## gas-phase ion-pair formation e⁻ + WCp2 → WCp⁺ + Cp⁻ + e⁻
ωB97M-V//ωB97X-D3(BJ) results
remark: not checked against measurements; a ground state's spin is unsure
reaction threshold energy from thermochemistry at 0 K: 10.47 eV

## gas-phase DEA reaction ZnCl(NC4H8) + e⁻ → Zn(NC4H8) + Cl⁻, ligand: pyrrolidino
r2SCAN-D4//ωB97X-D3(BJ) results
remark: not checked against measurements
reaction threshold energy from thermochemistry at 0 K: 0.93 eV